| crystal | space group | theory | calculated smallest vertical gap minus fundamental gap at the TASK level [eV] |
|---|---|---|---|
| Ag2AsS3 | Cm | TASK | 0.00 |
| titanium tin oxide TiSnO3 | P-31c | TASK | 0.28 |
| Mg7N6Si | Ibam | TASK | 0.18 |
| MgP2 | Pna21 | TASK | 0.19 |
| GeMgN4TiZn | I-4 | TASK | 0.48 |
| wurtzite-stannite Cu2MgSe4Si | - | TASK | 0.00 |
| lithium titanium oxide Li2TiO2 | P6_3/mmc | TASK | 0.10 |
| SnO | Pmn21 | TASK | 0.77 |
| BSe3W | P-3m1 | TASK | 0.27 |
| indium monosulfide | Immm | TASK | 0.15 |
| mercury zinc sulfide HgZnS2 | I-42d | TASK | 0.00 |
| BeSi4C4 | R3m | TASK | 2.19 |
| indium(III) oxide | Pbcn | TASK | 0.00 |
| BaSn2Te3 | P-3m1 | TASK | 0.00 |
| arsenic selenide | C2/m | TASK | 0.09 |
| AgGaGeSe4 | I-4 | TASK | 0.08 |
| S6SiW2 | Aem2 | TASK | 0.18 |
| indium gallium sulfide InGa3S5 | P2_1 | TASK | 0.20 |
| ScC6As | P63mc | TASK | 0.00 |
| GeS2Se4Si4 | I-4m2 | TASK | 0.00 |
| calcium scandate | Fd-3m | TASK | 0.26 |
| BaCdOS | P6_3mc | TASK | 0.04 |
| magnesium cadmium sulfide MgCdS2 | P-4m2 | TASK | 0.00 |
| AlPSe4 | I-4 | TASK | 0.31 |